Simulation summary

Task: estimate the vdW-DF-cx result for Li5PS (P4/mmm).
Answer: directionally averaged hole effective mass (harmonic mean) 0.453 m_0, modulus of rigidity (Hill average) 38.21 GPa, Young's modulus (Voigt–Reuss–Hill average) 88.79 GPa, second-order elastic constant C11 108.4 GPa and second-order elastic constant C12 -0.74 GPa

Q: What does PBEsol give for Hf2ZrN (Cmmm) (uniaxial strain ∥ [010]: -1.2%)?
A: The volume per atom is 17.1 A^3/atom.